Calculated properties

ErRh3Si2 in C2/m | r2SCAN meta-GGA | heat of formation -1.06 eV per atom
Ga3AlN4 in Pmn21 | r2SCAN meta-GGA | heat of formation -0.90 eV per atom